DFT results

InGaO3 (R3c); DFT (LDA); theoretical max. energy gap near EF: 1.296 eV; theoretical ε(lowest unoccupied) − ε(highest occupied): 1.296 eV; vs experiment: InGaO3 (β-Ga2O3 type, C2/m): band gap 3.3 eV (approximate)
cubic CaF2, neutral native Ca interstitial (Ca_i), simulation box of 24 atoms; HSE06@PBE; theoretical max. energy gap near EF: 8.043 eV; theoretical ε(lowest unoccupied) − ε(highest occupied): 1.311 eV; vs experiment: undoped CaF2 (Fm-3m): band gap 12.0 eV (298 K)
CdTe2Zn (P3m1); DFT (LDA); theoretical max. energy gap near EF: 0.554 eV; theoretical ε(lowest unoccupied) − ε(highest occupied): 0.554 eV
Ga2InN3 (P3m1), Cd atom occupying an In lattice site (Cd_In) (site 1 of 2), 1-in-6 replacement; DFT-PBE; theoretical max. energy gap near EF: 0.266 eV; theoretical ε(lowest unoccupied) − ε(highest occupied): 0.000 eV
Zn4S3Se (P3m1), neutral Zn vacancy (site 1 of 4), 32-atom cell; DFT-HSE06 (remark: doubtful: the moment doesn't fit the electron count, so bands are partly filled on this k-mesh); theoretical max. energy gap near EF: 2.923 eV; theoretical ε(lowest unoccupied) − ε(highest occupied): 0.000 eV; total spin moment per cell: 1 μ_B; largest local magnetic moment (spin contribution): 0.207 μ_B
GeSb2Sc2Te7 (P3m1), As atom occupying a Te lattice site (As_Te) (site 3 of 7), 1-in-21 replacement; DFT-r2SCAN; theoretical max. energy gap near EF: 0.315 eV; theoretical ε(lowest unoccupied) − ε(highest occupied): 0.000 eV
wurtzite AlP (P63mc), neutral P vacancy, 36-atom cell; DFT-HSE06 (remark: doubtful); theoretical max. energy gap near EF: 1.693 eV; total spin moment per cell: 1 μ_B; vs experiment: undoped AlP (phase not stated): band gap 2.45 eV (approximate)
C (Fd-3m); GFN1-xTB (tight binding); theoretical max. energy gap near EF: 6.040 eV; theoretical ε(lowest unoccupied) − ε(highest occupied): 6.040 eV; vs experiment: band gap 5.47 eV (diamond, undoped)
KAuS (Cmcm); DFT-r2SCAN; theoretical max. energy gap near EF: 2.438 eV; theoretical ε(lowest unoccupied) − ε(highest occupied): 2.438 eV
TeSe2 (P43212); HSE06@PBE; theoretical max. energy gap near EF: 0.972 eV; theoretical ε(lowest unoccupied) − ε(highest occupied): 0.972 eV
HgS2Zn (P3m1), Sb atom occupying a Hg lattice site (Sb_Hg) (site 2 of 3), 1-in-9 replacement; HSEsol; theoretical max. energy gap near EF: 0.903 eV; theoretical ε(lowest unoccupied) − ε(highest occupied): 0.000 eV
zinc blende ClCu, Br atom occupying a Cl lattice site (Br_Cl), 1-in-16 replacement; GFN1-xTB (tight binding); theoretical max. energy gap near EF: 1.776 eV; theoretical ε(lowest unoccupied) − ε(highest occupied): 1.776 eV; vs experiment: undoped ClCu (F-43m): band gap 3.39 eV (low temperature, exciton energy plus binding energy, exciton spectroscopy)
GaInP2 (Pmn2_1), neutral antisite P on the In sublattice (P_In), -2.25% biaxial strain in the (001) plane, 32-atom supercell; DFT-HSE06; theoretical max. energy gap near EF: 0.576 eV; theoretical ε(lowest unoccupied) − ε(highest occupied): 0.555 eV; vs experiment: undoped GaInP2 (phase not stated): band gap 1.8 eV
HgSTeZn (R3m), neutral native Te interstitial (Te_i), simulation box of 28 atoms; HSEsol; theoretical max. energy gap near EF: 0.875 eV; theoretical ε(lowest unoccupied) − ε(highest occupied): 0.875 eV
calcite-type AlBO3, Ge atom occupying a B lattice site (Ge_B), 1-in-8 replacement; PBE0@PBE; theoretical max. energy gap near EF: 4.193 eV; theoretical ε(lowest unoccupied) − ε(highest occupied): 2.499 eV; total spin moment per cell: 1 μ_B; largest local magnetic moment (spin contribution): 0.264 μ_B
Al5GaN6 (P31m), Zn atom occupying an Al lattice site (Zn_Al) (site 2 of 2), doped with 6.67% zinc; PBE+D3; theoretical max. energy gap near EF: 3.711 eV; theoretical ε(lowest unoccupied) − ε(highest occupied): 0.000 eV